DFT results

AuZn$_3$ (R$\bar{3}$m) (in the AuAg$_3$ lattice) was studied in PBE, where its mean nearest-neighbour distance equals 2.924 Å and its mean distance between the zinc site and the 12 closest atoms equals 2.932 Å. Within PBE+D3(BJ), WMo$_2$VS$_8$ (P3m1) ((0001)-plane biaxial strain: +3%, cell clamped out of plane) is found to have a mean nearest-neighbour distance of 2.410 Å, a minimum distance from W to its nearest neighbors of 2.426 Å and a first-shell W bond distance (max.) of 2.427 Å. ordered Ga$_{0.2}$Al$_{0.8}$P (Imm2) (+1% [010] uniaxial strain, lateral dimensions fixed) was studied in r2SCAN, where its mean nearest-neighbour distance equals 2.374 Å, its minimum distance from Ga to its nearest neighbors equals 2.374 Å and its first-shell Ga bond distance (max.) equals 2.380 Å. Ga$_2$AlN$_2$As (P3m1) (+3.6% [11$\bar{2}$0] uniaxial strain, lateral dimensions fixed) was studied in PBEsol, where its mean nearest-neighbour distance equals 2.017 Å, its minimum distance from N to its nearest neighbors equals 1.910 Å and its first-shell N bond distance (max.) equals 2.063 Å. Within r2SCAN, ordered Ge$_{0.2}$Si$_{0.8}$C (Imm2) (in the SnSi$_4$C$_5$ lattice) is found to have a mean nearest-neighbour distance of 1.929 Å and a mean distance between the germanium site and the 4 closest atoms of 2.006 Å. CoTa$_2$ (Fm$\bar{3}$m) (in the CoCu$_2$ lattice) was studied in PBEsol, where its mean nearest-neighbour distance equals 2.353 Å and its mean distance between the tantalum site and the 4 closest atoms equals 2.353 Å. Within PBEsol, Co$_2$InSb (C2/m) ((100)-plane biaxial strain: -4.5%, cell clamped out of plane) is found to have a mean nearest-neighbour distance of 2.453 Å, a minimum distance from Sb to its nearest neighbors of 2.440 Å and a first-shell Sb bond distance (max.) of 2.557 Å. Within r2SCAN, HgIn (R$\bar{3}$m) ((0001)-plane biaxial strain: +2.4%, cell clamped out of plane) (remark: doubtful: the k-mesh, or the interpolation on it, may be too coarse) is found to have a mean nearest-neighbour distance of 3.082 Å, a minimum distance from Hg to its nearest neighbors of 3.082 Å and a first-shell Hg bond distance (max.) of 3.082 Å. CaCuNiP$_2$ (I$\bar{4}$m2) (in the CaAgNiP$_2$ lattice) was studied in PBEsol, where its mean nearest-neighbour distance equals 2.515 Å and its mean distance between the copper site and the 4 closest atoms equals 2.370 Å. ordered In$_{0.75}$Al$_{0.25}$N (Pm) (-2.25% [010] uniaxial strain, lateral dimensions fixed) was studied in PBE, where its mean nearest-neighbour distance equals 2.024 Å, its minimum distance from In to its nearest neighbors equals 2.118 Å and its first-shell In bond distance (max.) equals 2.225 Å. Within PBEsol, InAgRb2Cl6 double perovskite (on the lattice of Cs2AgInCl6) is found to have a mean nearest-neighbour distance of 2.770 Å and a mean distance between the rubidium site and the 12 closest atoms of 3.668 Å. GeSiO4 (C2) (on the lattice of SnSiO4) was studied in PBEsol, where its mean nearest-neighbour distance equals 1.659 Å and its mean distance between the germanium site and the 4 closest atoms equals 1.744 Å. Sb$_2$B$_3$N$_5$ (R3m) (+2% [0001] uniaxial strain, lateral dimensions fixed) was studied in PBEsol, where its mean nearest-neighbour distance equals 1.727 Å, its minimum distance from B to its nearest neighbors equals 1.507 Å and its first-shell B bond distance (max.) equals 1.716 Å. Within PBE, tetragonal BaTiO$_3$ ((001)-plane biaxial strain: +1.5%, cell clamped out of plane) is found to have a mean nearest-neighbour distance of 2.106 Å, a minimum distance from Ti to its nearest neighbors of 1.807 Å and a first-shell Ti bond distance (max.) of 2.038 Å. Within LDA, SrTaNb2O6 (Amm2) (+1.6% uniaxial strain along [001], other dimensions held) is found to have a mean nearest-neighbour distance of 2.034 Å, a minimum distance from Nb to its nearest neighbors of 1.920 Å and a first-shell Nb bond distance (max.) of 2.171 Å. Within LDA, Zr2CN (C2/m) (-2.4% uniaxial strain along [010], other dimensions held) is found to have a mean nearest-neighbour distance of 2.248 Å, a minimum distance from C to its nearest neighbors of 2.237 Å and a first-shell C bond distance (max.) of 2.322 Å. cubic BaMoO$_3$ ((110)-plane biaxial strain: +2%, cell clamped out of plane) was studied in PBEsol, where its mean nearest-neighbour distance equals 2.194 Å, its minimum distance from O to its nearest neighbors equals 2.028 Å and its first-shell O bond distance (max.) equals 2.048 Å. Within PBEsol, a 2D form of Ga$_2$BiSb$_3$Te$_9$ is found to have a mean nearest-neighbour distance of 2.895 Å, a vertical height h between the lowest and highest atoms of 7.106 Å, a cell length a of 7.230 Å and a mean distance between the bismuth site and the 6 closest atoms of 3.092 Å. Within r2SCAN, ReMoO$_6$ (P4/nmm) ((001)-plane biaxial strain: -4.5%, cell clamped out of plane) is found to have a mean nearest-neighbour distance of 1.765 Å, a minimum distance from Re to its nearest neighbors of 1.723 Å and a first-shell Re bond distance (max.) of 2.099 Å. V6FeAu (Pm-3) (+1.2% shear strain between [110] and [001]) was studied in PBEsol, where its mean nearest-neighbour distance equals 2.342 Å, its minimum distance from Fe to its nearest neighbors equals 2.594 Å and its first-shell Fe bond distance (max.) equals 2.619 Å. Within PBE, ordered Zr$_{0.5}$Ti$_{0.5}$Si (Pmn2$_1$) ((010)-plane biaxial strain: +2%, cell clamped out of plane) is found to have a mean nearest-neighbour distance of 2.586 Å, a minimum distance from Zr to its nearest neighbors of 2.752 Å and a first-shell Zr bond distance (max.) of 2.968 Å. Within PBEsol, a 2D form of CuSnO$_2$ (biaxial in-plane strain ε = +0.75%) is found to have a mean nearest-neighbour distance of 2.009 Å, a vertical height h between the lowest and highest atoms of 1.505 Å, a minimum distance from Cu to its nearest neighbors of 1.933 Å and a first-shell Cu bond distance (max.) of 1.933 Å. Bi$_2$O$_2$Se (I4/mmm) (in the Y$_2$O$_2$Se lattice) was studied in PBEsol, where its mean nearest-neighbour distance equals 2.461 Å and its mean distance between the bismuth site and the 4 closest atoms equals 2.283 Å. Sc$_3$Ga$_2$AlN$_6$ (Cm) ((100)-plane biaxial strain: +1.6%, cell clamped out of plane) was studied in PBE, where its mean nearest-neighbour distance equals 2.009 Å, its minimum distance from Sc to its nearest neighbors equals 2.069 Å and its first-shell Sc bond distance (max.) equals 2.158 Å. Within r2SCAN, a 2D form of GeS (biaxial in-plane strain ε = +1.2%) is found to have a mean nearest-neighbour distance of 2.409 Å, a vertical height h between the lowest and highest atoms of 2.598 Å, a minimum distance from S to its nearest neighbors of 2.409 Å and a first-shell S bond distance (max.) of 2.418 Å. Within PBEsol, NaZnO$_4$ (P2/m) (+1.5% [010] uniaxial strain, lateral dimensions fixed) is found to have a mean nearest-neighbour distance of 1.673 Å, a minimum distance from Zn to its nearest neighbors of 2.101 Å and a first-shell Zn bond distance (max.) of 2.104 Å. Within PBEsol, a 2D form of FeCoO$_4$ (biaxial in-plane strain ε = +2%) is found to have a mean nearest-neighbour distance of 1.866 Å, a vertical height h between the lowest and highest atoms of 1.850 Å and a first-shell O bond distance (max.) of 1.880 Å. Ba$_2$Ti$_2$Fe$_2$As$_4$O (I4/mmm) (+4.5% [001]/[110] shear strain) was studied in PBEsol, where its mean nearest-neighbour distance equals 2.449 Å, its minimum distance from Fe to its nearest neighbors equals 2.294 Å and its first-shell Fe bond distance (max.) equals 2.306 Å. Within r2SCAN, Pb3Ti2SnO9 (Cm) (+4.5% shear strain between [001] and [010]) is found to have a mean nearest-neighbour distance of 2.020 Å, a minimum distance from Pb to its nearest neighbors of 2.417 Å and a first-shell Pb bond distance (max.) of 3.008 Å. Within r2SCAN, TaWN$_2$ (Cm) ((001)-plane biaxial strain: +1.6%, cell clamped out of plane) is found to have a mean nearest-neighbour distance of 2.027 Å, a minimum distance from Ta to its nearest neighbors of 2.011 Å and a first-shell Ta bond distance (max.) of 2.113 Å. WTiO4 (Cmmm) (+1% uniaxial strain along [001], other dimensions held) was studied in PBEsol, where its mean nearest-neighbour distance equals 1.977 Å, its minimum distance from Ti to its nearest neighbors equals 1.972 Å and its first-shell Ti bond distance (max.) equals 2.003 Å. Within r2SCAN, Au$_3$Cu$_3$Sn$_2$ (P$\bar{6}$m2) ((0001)-plane biaxial strain: +2%, cell clamped out of plane) is found to have a mean nearest-neighbour distance of 2.745 Å, a minimum distance from Cu to its nearest neighbors of 2.725 Å and a first-shell Cu bond distance (max.) of 3.137 Å.